Sr2MnPt7P3 in I-4m2
functional: DFT-r2SCAN
B0: 154 GPa

LaMn₂AsN₂ in P2₁/m
functional: DFT-r2SCAN
Bader partial charge averaged over La sites: 1.92 e
Bader partial charge averaged over Mn sites: 0.81 e
Bader partial charge averaged over As sites: -0.83 e
Bader partial charge averaged over N sites: -1.35 e

KLiTlBi in R3m
functional: r²SCAN+rVV10
Fermi-level density of states g(EF) in the presence of SOC: 0.06 per eV per atom

Sc₈PTe₃S₃ in R3̄m
functional: DFT-r2SCAN
density of states at the Fermi level: 0.37 per eV per atom